Calculated properties

Compound & Theory & Remark & Result \\
\hline
TiN on twelve Al–N bilayers on −2.4%-strained GaN with In in plane 3 of the channel & PBE & planes in order from the GaN & n$_s$ 27.2 10¹²/cm²; avg. barrier height 1.91 eV; min. buckling of a nitride atomic layer 0.61 Å; 2DEG depth 5.94 Å; subband spacing 1.18 eV \\
TiC on ten monolayers of aluminum nitride on GaN strained by +0%, with indium in plane 4 of the channel & PBE & planes in order from the GaN & n$_s$ 10.3 10¹²/cm²; avg. barrier height 2.24 eV; min. buckling of a nitride atomic layer 0.58 Å; 2DEG depth 8.06 Å; subband spacing 0.979 eV \\
+0.5%-strained heterostructure on GaN with the barrier sequence (AlN)_10(GaN)_2, a top contact of NbC and In incorporated in channel plane 5 & DFT-PBEsol & planes in order from the GaN & n$_s$ 18.0 10¹²/cm²; avg. barrier height 2.01 eV; min. buckling of a nitride atomic layer 0.56 Å; 2DEG depth 9.60 Å; subband spacing 0.854 eV \\
NbN on nitride planes Al·Al·Al·Al·Al·Al·Al·Al·Al·In·Al·Al·Al·Al on GaN at −2% strain, In in channel plane 6 & LDA & planes in order from the GaN & n$_s$ 16.7 10¹²/cm²; min. buckling of a nitride atomic layer 0.57 Å; 2DEG depth 12.1 Å; subband spacing 0.767 eV \\
−1.6%-strained AlN/GaN heterojunction with six AlN planes, a top contact of Hf and In-containing channel plane 2 & DFT-PBEsol & planes in order from the GaN & n$_s$ 16.7 10¹²/cm²; min. buckling of a nitride atomic layer 0.59 Å; 2DEG depth 3.66 Å; subband spacing 0.968 eV \\
Zr on nitride planes Al·Al·Al·Al·Al·Al·Ga·Ga·Ga on GaN at −1.5% strain, In in channel plane 2 & PBE & planes in order from the GaN & n$_s$ 9.72 10¹²/cm²; avg. barrier height 1.71 eV; min. buckling of a nitride atomic layer 0.60 Å; 2DEG depth 3.86 Å; subband spacing 0.937 eV \\
−2.4%-strained AlN/GaN heterojunction with a 14 ML barrier, a top contact of HfN and In incorporated in channel plane 4 & PBE & planes in order from the GaN & n$_s$ 39.1 10¹²/cm²; avg. barrier height 1.46 eV; min. buckling of a nitride atomic layer 0.60 Å; 2DEG depth 8.00 Å; subband spacing 1.14 eV \\
MoN on nitride planes Al·Al·Al·Al·Al·Ga on GaN at +0% strain, In in channel plane 2 & PBE & planes in order from the GaN & n$_s$ 21.2 10¹²/cm²; avg. barrier height 1.50 eV; min. buckling of a nitride atomic layer 0.58 Å; 2DEG depth 3.78 Å; subband spacing 0.825 eV \\
+0%-strained AlN/GaN heterojunction with six AlN planes, a top contact of Sc and In-containing channel plane 6 & LDA & planes in order from the GaN & n$_s$ 31.7 10¹²/cm²; avg. barrier height 1.20 eV; min. buckling of a nitride atomic layer 0.54 Å; 2DEG depth 11.0 Å; subband spacing 0.629 eV \\
TaC on ten monolayers of aluminum nitride on GaN strained by +0%, with indium in plane 4 of the channel & DFT-PBEsol & planes in order from the GaN & n$_s$ 15.7 10¹²/cm²; avg. barrier height 2.03 eV; min. buckling of a nitride atomic layer 0.57 Å; 2DEG depth 7.70 Å; subband spacing 0.996 eV \\